{"compound": "In-substituted m-phase HfO2 (P21/c) with an In cation fraction of 6.25% and a compensating O-vacancy fraction of 1.56%", "system": "epitaxially strained to the (111) plane of the polar phase at 0% biaxial strain, in its own lowest-energy orientation, single Hf30In2O63 SQS", "method": "PBEsol", "remark": "not checked against measurements", "shortest edge of the pseudocubic cell [Å]": 5.055, "middle edge of the pseudocubic cell [Å]": 5.165, "longest edge of the pseudocubic cell [Å]": 5.390}
{"compound": "antipolar orthorhombic (Pbca) ZrO2 with Sr on 6.25% of the cation sites and compensating vacancies on 3.12% of the O sites, with the dopants filling adjacent cation planes in turn, normal to the polar phase's c axis", "system": "fully relaxed Zr30Sr2O62 supercell", "method": "r2SCAN", "remark": "not checked against measurements", "shortest edge of the pseudocubic cell [Å]": 5.074, "middle edge of the pseudocubic cell [Å]": 5.150, "longest edge of the pseudocubic cell [Å]": 5.281}
{"compound": "monoclinic (P21/c) Hf0.5Zr0.5O2 with Se on 3.12% of the anion sites", "system": "stress-free, Hf16Zr16O62Se2 SQS supercell, one configuration", "method": "PBEsol", "remark": "not checked against measurements", "shortest edge of the pseudocubic cell [Å]": 5.144, "middle edge of the pseudocubic cell [Å]": 5.250, "longest edge of the pseudocubic cell [Å]": 5.253}
{"compound": "HfO2, tetragonal, S.G. P42/nmc", "system": "on a (101) polar-phase template at +2% epitaxial strain, each phase in its own minimum-energy orientation", "method": "r2SCAN", "remark": "not checked against measurements; the tetragonal cell is distorted, and is tetragonal only on average", "shortest edge of the pseudocubic cell [Å]": 5.051, "middle edge of the pseudocubic cell [Å]": 5.130, "longest edge of the pseudocubic cell [Å]": 5.199}
{"compound": "tetragonal (P42/nmc) ZrO2 co-doped with Gd on 12.5% and Ce on 6.25% of the cation sites, with compensating vacancies on 3.12% of the O sites", "system": "stress-free, Zr26Gd4Ce2O62 SQS supercell, one configuration", "method": "r²SCAN+rVV10", "remark": "not checked against measurements", "shortest edge of the pseudocubic cell [Å]": 5.151, "middle edge of the pseudocubic cell [Å]": 5.169, "longest edge of the pseudocubic cell [Å]": 5.195}
{"compound": "m-ZrO2 (space group P21/c) with substitutional Al at 6.25% and Sc at 6.25% of cation sites plus charge-compensating vacancies at 3.12% of O sites", "system": "stress-free, Zr28Al2Sc2O62 SQS supercell, one configuration", "method": "LDA", "remark": "not checked against measurements", "shortest edge of the pseudocubic cell [Å]": 5.090, "middle edge of the pseudocubic cell [Å]": 5.133, "longest edge of the pseudocubic cell [Å]": 5.217}
{"compound": "antipolar orthorhombic (Pbca) HfO2 with Mo on 6.25% of the cation sites and compensating vacancies on 3.12% of the cation sites", "system": "stress-free, one quasi-random Hf29Mo2O64 cell", "method": "r²SCAN+rVV10", "remark": "not checked against measurements", "shortest edge of the pseudocubic cell [Å]": 4.972, "middle edge of the pseudocubic cell [Å]": 5.038, "longest edge of the pseudocubic cell [Å]": 5.208}
{"compound": "tetragonal (P42/nmc) HfO2 with Sn on 3.12% of the cation sites and uncompensated vacancies on 3.12% of the O sites", "system": "stress-free, one quasi-random Hf31SnO62 cell", "method": "PBEsol", "remark": "not checked against measurements; the tetragonal cell has distorted in this method", "shortest edge of the pseudocubic cell [Å]": 5.051, "middle edge of the pseudocubic cell [Å]": 5.077, "longest edge of the pseudocubic cell [Å]": 5.181}
{"compound": "calcium-doped tetragonal HfO2 (space group P42/nmc) with Ca on 6.25% of its cation sites and compensating vacancies on 3.12% of its O sites", "system": "epitaxially strained to the (111) plane of the polar phase at +2% biaxial strain, in its own lowest-energy orientation, single Hf30Ca2O62 SQS", "method": "r2SCAN", "remark": "not checked against measurements; the tetragonal cell is distorted, and is tetragonal only on average", "shortest edge of the pseudocubic cell [Å]": 5.099, "middle edge of the pseudocubic cell [Å]": 5.156, "longest edge of the pseudocubic cell [Å]": 5.176}
{"compound": "Gd-doped polar orthorhombic ZrO2 (Pca2₁) with Gd on 6.25% of cation sites and charge-compensating vacancies on 1.56% of O sites", "system": "epitaxially strained to the (111) plane of the polar phase at +2% biaxial strain, in its own lowest-energy orientation, single Zr30Gd2O63 SQS", "method": "PBEsol", "remark": "not checked against measurements", "shortest edge of the pseudocubic cell [Å]": 5.117, "middle edge of the pseudocubic cell [Å]": 5.148, "longest edge of the pseudocubic cell [Å]": 5.301}
{"compound": "tetragonal (P42/nmc) HfO2 co-doped with La on 6.25% and Y on 6.25% of the cation sites, with compensating vacancies on 3.12% of the O sites", "system": "stress-free, Hf28La2Y2O62 SQS supercell, one configuration", "method": "HSE06", "remark": "not checked against measurements; the tetragonal cell is distorted, and is tetragonal only on average", "shortest edge of the pseudocubic cell [Å]": 5.128, "middle edge of the pseudocubic cell [Å]": 5.129, "longest edge of the pseudocubic cell [Å]": 5.174}
{"compound": "antipolar orthorhombic (Pbca) Hf0.5Zr0.5O2 with Be on 9.38% of the cation sites and compensating vacancies on 4.69% of the O sites", "system": "stress-free, one quasi-random Zr15Hf14Be3O61 cell", "method": "r2SCAN", "remark": "not checked against measurements", "shortest edge of the pseudocubic cell [Å]": 5.059, "middle edge of the pseudocubic cell [Å]": 5.082, "longest edge of the pseudocubic cell [Å]": 5.210}
{"compound": "HfO2, orthorhombic Pbca, antipolar, V_O site fraction 1.56%, uncompensated", "system": "Hf32O63 supercell in its lowest-energy orientation, clamped to the -2% biaxially strained (001) plane of the polar phase", "method": "PBEsol", "remark": "not checked against measurements", "shortest edge of the pseudocubic cell [Å]": 4.916, "middle edge of the pseudocubic cell [Å]": 5.122, "longest edge of the pseudocubic cell [Å]": 5.220}
{"compound": "monoclinic (P21/c) ZrO2 with La on 6.25% of the cation sites and W on 3.12% of the cation sites", "system": "stress-free, one quasi-random Zr29La2WO64 cell", "method": "HSE06", "remark": "not checked against measurements", "shortest edge of the pseudocubic cell [Å]": 5.191, "middle edge of the pseudocubic cell [Å]": 5.199, "longest edge of the pseudocubic cell [Å]": 5.396}
{"compound": "orthorhombic antipolar HfO2 (space group No. 61, Pbca) containing tellurium on 12.5% of its cation sites", "system": "stress-free, Hf28Te4O64 SQS supercell, one configuration", "method": "PBEsol", "remark": "not checked against measurements", "shortest edge of the pseudocubic cell [Å]": 5.030, "middle edge of the pseudocubic cell [Å]": 5.082, "longest edge of the pseudocubic cell [Å]": 5.254}
{"compound": "Bi-substituted m-phase Hf0.5Zr0.5O2 (P21/c) with a Bi cation fraction of 18.8% and a compensating O-vacancy fraction of 4.69%", "system": "stress-free, Hf13Zr13Bi6O61 SQS supercell, one configuration", "method": "r²SCAN+rVV10", "remark": "not checked against measurements", "shortest edge of the pseudocubic cell [Å]": 5.202, "middle edge of the pseudocubic cell [Å]": 5.231, "longest edge of the pseudocubic cell [Å]": 5.408}
{"compound": "tetragonal (P42/nmc) HfO2 with Si on 12.5% of the cation sites, with the dopants filling adjacent cation planes in turn, normal to the polar phase's b axis", "system": "stress-free, Hf28Si4O64 cell", "method": "HSE06", "remark": "not checked against measurements", "shortest edge of the pseudocubic cell [Å]": 4.975, "middle edge of the pseudocubic cell [Å]": 5.053, "longest edge of the pseudocubic cell [Å]": 5.124}
{"compound": "tetragonal (P42/nmc) Hf0.5Zr0.5O2 with Sc on 6.25% of the cation sites and compensating vacancies on 1.56% of the O sites", "system": "clamped to the polar phase's (111) plane at -3% biaxial strain, in its own lowest orientation, one quasi-random Hf15Zr15Sc2O63 cell", "method": "LDA", "remark": "not checked against measurements; the tetragonal cell is distorted, and is tetragonal only on average", "shortest edge of the pseudocubic cell [Å]": 5.066, "middle edge of the pseudocubic cell [Å]": 5.072, "longest edge of the pseudocubic cell [Å]": 5.181}
{"compound": "Al-doped polar orthorhombic HfO2 (Pca2₁) with Al on 6.25% of cation sites and charge-compensating vacancies on 1.56% of O sites", "system": "epitaxially strained to the (001) plane of the polar phase at -2% biaxial strain, in its own lowest-energy orientation, single Hf30Al2O63 SQS", "method": "r2SCAN", "remark": "not checked against measurements", "shortest edge of the pseudocubic cell [Å]": 4.910, "middle edge of the pseudocubic cell [Å]": 5.139, "longest edge of the pseudocubic cell [Å]": 5.260}
{"compound": "P42/nmc tetragonal ZrO2 containing 6.25% silicon on the metal sites", "system": "epitaxially strained to the (111) plane of the polar phase at 0% biaxial strain, in its own lowest-energy orientation, single Zr30Si2O64 SQS", "method": "LDA", "remark": "not checked against measurements", "shortest edge of the pseudocubic cell [Å]": 5.013, "middle edge of the pseudocubic cell [Å]": 5.035, "longest edge of the pseudocubic cell [Å]": 5.122}
{"compound": "antipolar orthorhombic (Pbca) HfO2 with Mn on 6.25% of the cation sites and compensating vacancies on 3.12% of the O sites", "system": "stress-free, one quasi-random Hf30Mn2O62 cell", "method": "r2SCAN", "remark": "not checked against measurements", "shortest edge of the pseudocubic cell [Å]": 4.998, "middle edge of the pseudocubic cell [Å]": 5.086, "longest edge of the pseudocubic cell [Å]": 5.227}
{"compound": "yttrium-doped tetragonal HfO2 (space group P42/nmc) with Y on 6.25% of its cation sites and compensating vacancies on 1.56% of its O sites", "system": "epitaxially strained to the (111) plane of the polar phase at +1% biaxial strain, in its own lowest-energy orientation, single Hf30Y2O63 SQS", "method": "LDA", "remark": "not checked against measurements; the tetragonal cell is distorted, and is tetragonal only on average", "shortest edge of the pseudocubic cell [Å]": 5.040, "middle edge of the pseudocubic cell [Å]": 5.049, "longest edge of the pseudocubic cell [Å]": 5.112}
{"compound": "yttrium-doped monoclinic HfO2, S.G. P21/c, 6.25% cation-site doping, O-site vacancies 1.56% compensating and 3.12% uncompensated", "system": "stress-free, Hf30Y2O61 SQS supercell, one configuration", "method": "r²SCAN+rVV10", "remark": "not checked against measurements", "shortest edge of the pseudocubic cell [Å]": 5.110, "middle edge of the pseudocubic cell [Å]": 5.196, "longest edge of the pseudocubic cell [Å]": 5.261}
{"compound": "calcium-doped tetragonal HfO2 (space group P42/nmc) with Ca on 3.12% of its cation sites and compensating vacancies on 1.56% of its O sites", "system": "epitaxially strained to the (111) plane of the polar phase at +2% biaxial strain, in its own lowest-energy orientation, single Hf31CaO63 SQS", "method": "r²SCAN+rVV10", "remark": "not checked against measurements; the tetragonal cell is distorted, and is tetragonal only on average", "shortest edge of the pseudocubic cell [Å]": 5.085, "middle edge of the pseudocubic cell [Å]": 5.100, "longest edge of the pseudocubic cell [Å]": 5.200}
{"compound": "La,Ta co-doped antipolar orthorhombic Pbca ZrO2 with 3.12% La and 3.12% Ta on the cation sites", "system": "stress-free, Zr30LaTaO64 SQS supercell, one configuration", "method": "LDA", "remark": "not checked against measurements", "shortest edge of the pseudocubic cell [Å]": 5.003, "middle edge of the pseudocubic cell [Å]": 5.044, "longest edge of the pseudocubic cell [Å]": 5.219}
{"compound": "tetragonal (P42/nmc) HfO2 with La on 12.5% of the cation sites and W on 6.25% of the cation sites", "system": "stress-free, one quasi-random Hf26La4W2O64 cell", "method": "r²SCAN+rVV10", "remark": "not checked against measurements; the tetragonal cell is distorted, and is tetragonal only on average", "shortest edge of the pseudocubic cell [Å]": 5.123, "middle edge of the pseudocubic cell [Å]": 5.141, "longest edge of the pseudocubic cell [Å]": 5.309}
{"compound": "Mg-substituted m-phase HfO2 (P21/c) with a Mg cation fraction of 6.25% and a compensating O-vacancy fraction of 3.12%", "system": "stress-free, Hf30Mg2O62 SQS supercell, one configuration", "method": "PBEsol", "remark": "not checked against measurements", "shortest edge of the pseudocubic cell [Å]": 5.105, "middle edge of the pseudocubic cell [Å]": 5.147, "longest edge of the pseudocubic cell [Å]": 5.272}
{"compound": "P42/nmc tetragonal ZrO2 containing 6.25% titanium on the metal sites", "system": "epitaxially strained to the (111) plane of the polar phase at +1% biaxial strain, in its own lowest-energy orientation, single Zr30Ti2O64 SQS", "method": "r²SCAN+rVV10", "remark": "not checked against measurements", "shortest edge of the pseudocubic cell [Å]": 5.069, "middle edge of the pseudocubic cell [Å]": 5.083, "longest edge of the pseudocubic cell [Å]": 5.233}
{"compound": "strontium-doped tetragonal Hf0.5Zr0.5O2 (space group P42/nmc) with Sr on 3.12% of its cation sites and compensating vacancies on 1.56% of its O sites", "system": "epitaxially strained to the (111) plane of the polar phase at -2% biaxial strain, in its own lowest-energy orientation, single Zr16Hf15SrO63 SQS", "method": "PBEsol", "remark": "not checked against measurements; the tetragonal cell is distorted, and is tetragonal only on average", "shortest edge of the pseudocubic cell [Å]": 5.089, "middle edge of the pseudocubic cell [Å]": 5.101, "longest edge of the pseudocubic cell [Å]": 5.123}
{"compound": "Dy-substituted m-phase Hf0.5Zr0.5O2 (P21/c) with a Dy cation fraction of 6.25% and a compensating O-vacancy fraction of 1.56%", "system": "stress-free, Hf15Zr15Dy2O63 SQS supercell, one configuration", "method": "r²SCAN+rVV10", "remark": "not checked against measurements", "shortest edge of the pseudocubic cell [Å]": 5.149, "middle edge of the pseudocubic cell [Å]": 5.210, "longest edge of the pseudocubic cell [Å]": 5.311}
{"compound": "lanthanum-doped tetragonal ZrO2 (space group P42/nmc) with La on 6.25% of its cation sites and compensating vacancies on 1.56% of its O sites", "system": "epitaxially strained to the (111) plane of the polar phase at +3% biaxial strain, in its own lowest-energy orientation, single Zr30La2O63 SQS", "method": "r2SCAN", "remark": "not checked against measurements; the tetragonal cell is distorted, and is tetragonal only on average", "shortest edge of the pseudocubic cell [Å]": 5.185, "middle edge of the pseudocubic cell [Å]": 5.197, "longest edge of the pseudocubic cell [Å]": 5.319}
{"compound": "P42/nmc tetragonal Hf0.5Zr0.5O2 containing 6.25% silicon on the metal sites", "system": "epitaxially strained to the (001) plane of the polar phase at +1% biaxial strain, in its own lowest-energy orientation, single Hf15Zr15Si2O64 SQS", "method": "PBEsol", "remark": "not checked against measurements; the tetragonal cell is distorted, and is tetragonal only on average", "shortest edge of the pseudocubic cell [Å]": 5.015, "middle edge of the pseudocubic cell [Å]": 5.068, "longest edge of the pseudocubic cell [Å]": 5.336}